With r2SCAN, we obtain for Cu2InAlS4 [I-4, no. 82] (remark: doubtful: it includes the strain energy of another functional's geometry) a formation energy of -0.81 eV per atom.